First-principles data

According to SevenNet-l3i5 (machine-learned potential), the (11-20) HgBaO2 surface in #166 (4.2 Å thin film) has a surface energy per unit area of 0.29 J m⁻².
At the GGA-PBE level, the (001) surface of Ta2NbGe3Si3 in C2 (6.7 Å film) shows a density of states within about 0.2 eV of the Fermi energy of 0.760 states/eV per atom.
At the PBE+D3 level, a two-dimensional structure of InSbSTe2 in #160 (3 ML) (remark: doubtful) shows an ionization potential (IP) of 5.11 eV.
According to AM05, Ag on the Pd site in NiPdSi2 in #31 (1 of 8 replaced) (remark: doubtful: it includes the strain energy of another functional's geometry) has a substitution energy E_sub of 2.18 eV.
According to r²SCAN, the (110) surface of half-Heusler ZrCoSb in F-43m (10.8 Å film) has an ionization potential (IP) of 4.01 eV.
According to GGA-PBEsol, Hg2SeTe in R3m has an a of 4.476 Å and a lattice parameter c of 21.98 Å.
Experiment gives undoped Al2O3 (θ, C2/m) a band gap of 7.4 eV. According to GGA-PBE, a neutral O vacancy defect (site 1 of 3) in θ-alumina in #12 (30 atoms per supercell) has a computed widest DOS gap near the Fermi level E_F of 3.457 eV and a computed energy of the lowest unoccupied state relative to the highest occupied state of 3.457 eV.
According to r2SCAN+rVV10, the (11-20) Hg2CdSeTe2 surface in #156 (6.9 Å thin film) has an ionization potential (IP) of 5.33 eV.
According to r2SCAN+rVV10, AgLi3F4 in #229 (remark: doubtful: it includes the strain energy of another functional's geometry) has a mixing energy relative to AgF and LiF in the Pm-3m structure of 162.2 meV per atom.
At the SevenNet-l3i5 (machine-learned potential) level, the (010) surface of příbramite (CuSbSe2) in Pnma (10.1 Å film) shows a surface energy per unit area of 0.18 J m⁻².
According to GGA-PBE, the (010) surface of calcium diantimonide (CaSb2) in #11 (4.3 Å thin film) has a ⟨d_NN⟩ of 2.964 Å, a film thickness (nucleus to nucleus) of 2.612 Å and a minimum atomic pair distance r_min of 2.800 Å.
At the revPBE level, a neutral Fe vacancy in FeCr2O4 in Fd-3m (28-atom cell, from the pure elements) (remark: doubtful: it includes the strain energy of another functional's geometry) shows a defect formation energy of -0.10 eV.